First-principles data

According to HSE, orthorhombic ZnCaNI (Pbca, #61) has a computed least direct gap of 3.30 eV.
At the r2SCAN+U level, FeAsO4 (P2/c) shows a net magnetic moment of 0.00 μB/atom.
At the Meep, on r2SCAN level, rhombohedral TbLaSbS (R3m, #160) shows a wire-grid extinction ratio at 193 nm of 25.7 dB and a wire-grid transmittance at 193 nm of 28 %.
According to r2SCANh, triclinic TiZnO3 (P1, #1) has a formation energy of -2.66 eV/atom. Experiment gives TiZnO3 (R-3) a formation enthalpy of -309.1 kcal/mol (298 K).